Computed values

Within DFT (r2SCAN), YRu<sub>3</sub>AlSn (space group P6<sub>3</sub>/mmc) (biaxially strained by +1.2% in the (0001) plane) is found to have a volume per atom of 18 Å^3/atom. HfZrSi<sub>4</sub>C<sub>6</sub> (space group Cm) (biaxially strained by -1% in the (001) plane) was studied in SevenNet-l3i5 (machine-learned potential), where its strain energy E<sub>s</sub> equals 2.607 meV atom⁻¹ and its mean in-plane stress σ<sub>∥</sub> (positive = tensile) equals -3.498 GPa. Within HSEsol, C4H6N4O3Se2 (space group P-1) (on the lattice of C4H6N4O3S2) is found to have a theoretical E<sub>g</sub>^dir of 4.044 eV and a hole effective mass m<sub>h</sub>* harmonically averaged over directions of 3.487 m_0. Within DFT (r2SCAN), TaW4MoAs6 (space group P3m1) (+1.6% uniaxial strain along [0001]) is found to have an a of 3.025 Å, a cell length c of 26.72 Å, a theoretical density of 11.46 g/cm^3, a mean NN distance of 2.543 Å, a smallest first-neighbour distance of tungsten of 2.530 Å and a longest W bond length in the first coordination shell of 2.572 Å. BeHg<sub>3</sub>S<sub>2</sub>Te<sub>2</sub> (space group R3m) was studied in MACE-MPA-0 (machine-learned potential), where its Hill shear modulus equals 14.29 GPa, its E<sub>VRH</sub> equals 38.85 GPa, its elastic stiffness coefficient c<sub>11</sub> equals 63.23 GPa, its elastic stiffness coefficient c<sub>12</sub> equals 32.46 GPa, its elastic stiffness coefficient c<sub>13</sub> equals 33.19 GPa and its elastic stiffness coefficient c<sub>33</sub> equals 96.32 GPa. Within PBEsol+DMFT, Fe5RhCu2 (space group I4/mmm) is found to have a long-time d-shell moment in the paramagnet (maximum over sites) of 2.118 Bohr magnetons and a largest unscreened (instantaneous) d-shell local moment of 2.523 Bohr magnetons. Within HSEsol, Pt<sub>6</sub>CuSb (space group I4/mmm) is found to have a theoretical energy gap of 0.0 eV. rhombohedral LaGaO3 (space group R-3c) (+1.8% shear strain between [0001] and [1-100]) was studied in DFT (r2SCAN) (remark: doubtful), where its hole effective mass m<sub>h</sub>* harmonically averaged over directions equals 1.418 m_0. Within SG4, RuPtCuAl3 (space group Cmmm) is found to have a density of states within about 0.4 eV of the Fermi energy of 0.313 states/eV per atom. Within rev-vdW-DF2, Mo<sub>3</sub>WO<sub>12</sub> (space group Cm) (biaxially strained by +1% in the (001) plane) (remark: doubtful) is found to have a hole effective mass m<sub>h</sub>* harmonically averaged over directions of 1.798 m_0. HfIr<sub>7</sub> (space group Fm-3m) was studied in DFT (r2SCAN), where its Poisson's ratio (Voigt–Reuss–Hill average) equals 0.255, its longitudinal wave velocity of the polycrystalline aggregate equals 5.309 km/s, its shear sound speed (polycrystalline) equals 3.043 km/s and its Debye characteristic temperature from elastic data equals 410.1 K. MgCdCu4P4 (space group C2/m) was studied in hybrid DFT (HSE06), where its theoretical energy gap equals 0.0 eV. PdRuSi<sub>2</sub> (space group P4mm) (lattice parameters set to NiPdSi<sub>2</sub> values) was studied in DFT (r2SCAN), where its mean NN distance equals 2.348 Å and its mean distance d<sub>avg</sub> of the 10 nearest atoms from the Ru site equals 2.606 Å. Within HSE06+D3(BJ), TaWSSe<sub>3</sub> (space group P-3m1) (external pressure of 4 GPa) is found to have a volume per atom of 18 Å^3/atom. Ti<sub>4</sub>MoSe<sub>8</sub> (space group C2/m) was studied in PET-OMat-S (machine-learned potential), where its formation energy per atom equals -1.0 eV per atom. Within r2SCAN+D3(BJ), GeSnS2Se2 (space group Cm) is found to have a theoretical density of 4.983 g/cm^3, a mean NN distance of 2.508 Å, an a of 13.58 Å, a b-axis length of 3.627 Å, a cell length c of 6.290 Å and an angle between the a and c axes of the conventional cell of 117.2 degrees. elpasolite Cs<sub>2</sub>KGaF<sub>6</sub> was studied in hybrid DFT (HSE06), where its theoretical E<sub>g</sub>^dir equals 8.668 eV. Within DFT (PBEsol), Sn<sub>5</sub>Pb<sub>3</sub>Si<sub>2</sub> (space group Imm2) (biaxially strained by -3% in the (010) plane) is found to have a density of states within about 0.2 eV of the Fermi energy of 0.184 states/eV per atom and a mean in-plane stress σ<sub>∥</sub> (positive = tensile) of -1.985 GPa. Within DFT (r2SCAN), CuAl<sub>6</sub> (space group C2/m) (external pressure of 15 GPa) is found to have an a of 4.655 Å, a b-axis length of 2.687 Å, a cell length c of 15.17 Å, a theoretical density of 3.966 g/cm^3, a mean NN distance of 2.611 Å and a smallest first-neighbour distance of aluminum of 2.510 Å. Hf<sub>2</sub>TiSe<sub>6</sub> (space group C2/m) was studied in r2SCAN+D3(BJ), where its volume per atom equals 24 Å^3/atom. Within hybrid DFT (HSE06), Ag<sub>2</sub>LiSbSe<sub>4</sub> (space group I-42m) is found to have an electron effective mass of 0.18 m_0. NbRhAu (space group I4mm) was studied in DFT (r2SCAN), where its density of states within about 0.2 eV of the Fermi energy equals 0.579 states/eV per atom and its average Fermi velocity equals 3.851 10⁵ m/s. InAsS<sub>2</sub> (space group R-3m) was studied in hybrid DFT (HSE06), where its theoretical energy gap equals 0.0 eV. Within SOGGA, Y3MoS6 (space group R-3) (remark: not the ground state) is found to have a degree of spin polarisation around E<sub>F</sub> of 31.64 % and a largest local spin magnetic moment μ<sub>spin</sub> of 1.570 Bohr magnetons.